At the rev-vdW-DF2 level, Au4Ge4BiSb3 (P3m1) (remark: doubtful: it includes the strain energy of another functional's geometry) shows a heat of formation of 0.06 eV per atom. According to PET-MAD-S 1.6 (machine-learned potential), SrCaBeP2 (Cmc21) has a heat of formation of -1.10 eV per atom. At the DFT-LDA level, Ti2Ru3In (P4/mmm) (remark: doubtful: it includes the strain energy of another functional's geometry) shows a heat of formation of -0.51 eV per atom. At the DFT (PBEsol) level, LaRu2Ge2 (I4/mmm) shows a heat of formation of -0.68 eV per atom. At the DFT (PBEsol) level, GaAlPSb (R3m) shows a heat of formation of -0.25 eV per atom. According to PBEsol+D3(BJ), CaMgIn4O8 (Pm) (remark: doubtful: it relaxed to a cell whose proportions differ from the given one's by over 8%) has a heat of formation of -2.03 eV per atom. According to r2SCAN+rVV10, CaAu2Sn2 (I4/mmm) has a heat of formation of -0.45 eV per atom. At the DFT-LDA level, RbPBr6 (C2/m) (remark: doubtful: it relaxed to a cell whose proportions differ from the given one's by over 8%) shows a heat of formation of -0.93 eV per atom. According to DFT (r2SCAN), Ga3As2Sb (P3m1) has a heat of formation of -0.34 eV per atom. According to DFT-LDA, Pb2Si2CGe3 (Cm) (remark: doubtful: it includes the strain energy of another functional's geometry) has a heat of formation of 0.44 eV per atom. According to SevenNet-0 (machine-learned potential), K2TaNb5O16 (P1) has a heat of formation of -2.58 eV per atom. At the DFT (PBEsol) level, GaAlBSbP2 (C2) shows a heat of formation of -0.05 eV per atom. At the DFT (r2SCAN) level, NbV2C2 (R-3m) shows a heat of formation of -0.62 eV per atom. At the BEEF-vdW level, Al4TiGeO10 (Amm2) shows a heat of formation of -2.78 eV per atom. At the TPSS level, Zr2MoAu (P4/mmm) shows a heat of formation of -0.35 eV per atom. According to RPA@r2SCAN, MgPtCuPb (F-43m) has a heat of formation of -0.23 eV per atom.